Computed values

At the DFT-r2SCAN level, NbGeSb (001) in No. 129 shows a vacuum work function of 4.96 eV. According to DFT-r2SCAN, PrAg₂Si₂ (112) in No. 139 has a vacuum work function of 4.19 eV. According to r²SCAN+rVV10, Ti₂MoZn (102) in No. 123 has a vacuum work function of 4.51 eV. At the DFT-r2SCAN level, the (211) surface of A15 V3Au in Pm-3n shows a vacuum work function of 4.07 eV. At the DFT-r2SCAN level, Sc₅Re₂C₇ (041) in No. 65 shows a vacuum work function of 3.40 eV. According to r²SCAN+rVV10, the (210) surface of ScNi2Al in Fm-3m (no spin) has a vacuum work function of 3.85 eV. According to DFT-r2SCAN, Ni₃Sn₄ (510) in No. 12 (spin-unpolarized) has a vacuum work function of 4.47 eV. At the DFT-PBEsol level, the (100) surface of Sc5Ge4 in Pnma shows a vacuum work function of 3.64 eV. At the DFT (LDA) level, Ti₂NbBi (211) in No. 131 shows a vacuum work function of 3.92 eV. At the DFT-r2SCAN level, Fe₃Pd₈ (31-2) in No. 12 shows a vacuum work function of 4.82 eV. At the DFT-r2SCAN level, Lu₃Al (30-31) in No. 194 shows a vacuum work function of 3.37 eV. According to DFT-r2SCAN, the (01-12) surface of In2Te in P-3m1 has a vacuum work function of 3.72 eV. At the r²SCAN+rVV10 level, Ca₃Au₂Bi (0001) in No. 164 shows a vacuum work function of 2.81 eV. At the r²SCAN+rVV10 level, CaRhAs₂ (310) in No. 62 shows a vacuum work function of 4.35 eV. According to DFT-r2SCAN, LaMg₄Ag₂ (321) in No. 139 has a vacuum work function of 3.26 eV. According to DFT-r2SCAN, TaNiGe (112) in No. 62 (spin-unpolarized) has a vacuum work function of 4.76 eV. At the DFT-r2SCAN level, Pd₆Ag₂P (111) in No. 225 shows a vacuum work function of 4.75 eV. At the DFT-PBEsol level, Hg₅Pb (102) in No. 59 shows a vacuum work function of 4.27 eV. According to DFT-r2SCAN, Th2Zn17-type Y₂Co₁₇ (10-11) has a vacuum work function of 3.84 eV. At the DFT-r2SCAN level, Sr₂CuSi₃ (012) in No. 69 shows a vacuum work function of 3.36 eV. At the DFT-r2SCAN level, Y₂Tl₃ (310) in No. 83 shows a vacuum work function of 3.46 eV. According to DFT-r2SCAN, Fe₂Be (301) in No. 140 has a vacuum work function of 4.12 eV. At the DFT-r2SCAN level, Y₆FeBi₂ (10-10) in No. 189 shows a vacuum work function of 3.10 eV. At the DFT-r2SCAN level, the (20-21) surface of Mn3Sn2Ge in P6/mmm shows a vacuum work function of 4.42 eV. At the DFT-r2SCAN level, the (10-10) surface of Ba3IrN3 in P63/m shows a vacuum work function of 2.19 eV. At the DFT-r2SCAN level, HfVSi (001) in No. 129 shows a vacuum work function of 2.94 eV. At the DFT-r2SCAN level, the (001) surface of Sc4CoNi2 in I4/mmm shows a vacuum work function of 3.43 eV. According to DFT-r2SCAN, Ti₄TaOs (10-1) in No. 12 has a vacuum work function of 3.44 eV. According to DFT-r2SCAN, the (60-1) surface of La4CoSn in C2/m has a vacuum work function of 3.04 eV. According to DFT-r2SCAN, the (010) surface of BaMg5Ga3 in Cmcm has a vacuum work function of 3.10 eV. According to DFT-r2SCAN, Nb₃Pd (113) in No. 65 has a vacuum work function of 4.30 eV. At the DFT-r2SCAN level, Tm₂CdGe₂ (301) in No. 127 shows a vacuum work function of 3.71 eV.